DFT (r2SCAN) run on CoPd (R-3m) finished: mean Bader basin volume (Co) = 11.4 Å³, mean Bader basin volume (Pd) = 14.8 Å³
r2SCAN+rVV10 run on K3PaBr6 (P21/c) finished: mean Bader basin volume (K) = 22.2 Å³, mean Bader basin volume (Pa) = 23.5 Å³, mean Bader basin volume (Br) = 44.9 Å³
DFT (r2SCAN) run on rhombohedral Cu1 La1 Pd2 (R-3m) finished: mean Bader basin volume (La) = 21.8 Å³, mean Bader basin volume (Pd) = 21.2 Å³, mean Bader basin volume (Cu) = 15.4 Å³
DFT (r2SCAN) run on tetragonal Mo2 Pd1 Ru1 (I4/mmm) finished: mean Bader basin volume (Mo) = 13.7 Å³, mean Bader basin volume (Ru) = 15.8 Å³, mean Bader basin volume (Pd) = 15.6 Å³
DFT (r2SCAN) run on orthorhombic Ga6 Sc5 Y1 (Immm) finished: mean Bader basin volume (Y) = 16.3 Å³, mean Bader basin volume (Sc) = 12.4 Å³, mean Bader basin volume (Ga) = 25.5 Å³
r2SCAN+rVV10 run on monoclinic C14H18Br4GeN2 (C2/m) finished: mean Bader basin volume (N) = 12.4 Å³, mean Bader basin volume (H) = 6.4 Å³, mean Bader basin volume (Ge) = 9.8 Å³, mean Bader basin volume (C) = 10.0 Å³, mean Bader basin volume (Br) = 35.6 Å³
r2SCAN+rVV10 run on orthorhombic Cl4 Hg1 Pa1 (Imma) finished: mean Bader basin volume (Hg) = 43.9 Å³, mean Bader basin volume (Pa) = 19.8 Å³, mean Bader basin volume (Cl) = 32.1 Å³
r2SCAN+rVV10 run on monoclinic F7 Ge1 Ta1 (P2_1) finished: mean Bader basin volume (Ge) = 16.1 Å³, mean Bader basin volume (Ta) = 8.7 Å³, mean Bader basin volume (F) = 13.2 Å³
DFT (r2SCAN) run on rhombohedral Mg1 Ni16 Sr2 (R3m) finished: mean Bader basin volume (Sr) = 15.9 Å³, mean Bader basin volume (Mg) = 5.1 Å³, mean Bader basin volume (Ni) = 13.2 Å³
DFT (r2SCAN) run on orthorhombic Ba1 Ga1 Pd1 Zn2 (Imm2) finished: mean Bader basin volume (Ba) = 26.2 Å³, mean Bader basin volume (Pd) = 23.3 Å³, mean Bader basin volume (Zn) = 19.0 Å³, mean Bader basin volume (Ga) = 21.0 Å³
DFT (r2SCAN) run on triclinic Ag2 Cs3 H1 O14 P4 (P-1) finished: mean Bader basin volume (Cs) = 34.5 Å³, mean Bader basin volume (Ag) = 18.1 Å³, mean Bader basin volume (H) = 1.1 Å³, mean Bader basin volume (P) = 3.0 Å³, mean Bader basin volume (O) = 16.9 Å³
r2SCAN+rVV10 run on orthorhombic Ba5 Cu2 S6 (Pbam) finished: mean Bader basin volume (Ba) = 27.1 Å³, mean Bader basin volume (Cu) = 16.9 Å³, mean Bader basin volume (S) = 33.1 Å³
r2SCAN+U+rVV10 run on triclinic Bi1 Fe2 O9 Si2 (P1) finished: mean Bader basin volume (Bi) = 21.8 Å³, mean Bader basin volume (Fe) = 7.2 Å³, mean Bader basin volume (Si) = 2.7 Å³, mean Bader basin volume (O) = 14.7 Å³
r2SCAN+rVV10 run on rhombohedral Bi1 K4 Pu3 Se8 (R-3m) finished: mean Bader basin volume (K) = 21.5 Å³, mean Bader basin volume (Bi) = 24.0 Å³, mean Bader basin volume (Pu) = 21.9 Å³, mean Bader basin volume (Se) = 38.0 Å³
DFT (r2SCAN) run on cubic Cr4 Nb1 W1 (F-43m) finished: mean Bader basin volume (Nb) = 13.8 Å³, mean Bader basin volume (W) = 18.4 Å³, mean Bader basin volume (Cr) = 11.9 Å³
r2SCAN+rVV10 run on monoclinic K2 S5 Sn2 (C2/c) finished: mean Bader basin volume (K) = 21.0 Å³, mean Bader basin volume (Sn) = 16.8 Å³, mean Bader basin volume (S) = 31.9 Å³
DFT (r2SCAN) run on triclinic Ge1 Ni2 (P-1) finished: mean Bader basin volume (Ni) = 11.1 Å³, mean Bader basin volume (Ge) = 12.8 Å³
DFT (r2SCAN) run on hexagonal Rh2 Zr1 (P6_3/mmc) finished: mean Bader basin volume (Zr) = 12.2 Å³, mean Bader basin volume (Rh) = 18.0 Å³
DFT (r2SCAN) run on cubic Cr1 Ga1 Rh2 (Fm-3m) finished: mean Bader basin volume (Rh) = 16.7 Å³, mean Bader basin volume (Cr) = 9.8 Å³, mean Bader basin volume (Ga) = 11.3 Å³
DFT (r2SCAN) run on tetragonal Au3 Ca2 Cu1 Zn4 (P-4m2) finished: mean Bader basin volume (Ca) = 14.1 Å³, mean Bader basin volume (Cu) = 16.8 Å³, mean Bader basin volume (Au) = 27.5 Å³, mean Bader basin volume (Zn) = 16.0 Å³
r2SCAN+rVV10 run on PbSn2As2 (R-3m) finished: mean Bader basin volume (Pb) = 26.1 Å³, mean Bader basin volume (Sn) = 25.2 Å³, mean Bader basin volume (As) = 27.4 Å³
r2SCAN+rVV10 run on tetragonal Ag1 Au2 Ge1 Te4 (I-42m) finished: mean Bader basin volume (Ag) = 24.7 Å³, mean Bader basin volume (Au) = 28.6 Å³, mean Bader basin volume (Ge) = 21.7 Å³, mean Bader basin volume (Te) = 34.1 Å³
DFT (r2SCAN) run on tetragonal As1 P1 Pd2 Sr1 (I4mm) finished: mean Bader basin volume (Sr) = 17.4 Å³, mean Bader basin volume (Pd) = 18.6 Å³, mean Bader basin volume (As) = 20.8 Å³, mean Bader basin volume (P) = 18.3 Å³
DFT (r2SCAN) run on PdGa5 (I4/mcm) finished: mean Bader basin volume (Pd) = 18.5 Å³, mean Bader basin volume (Ga) = 16.8 Å³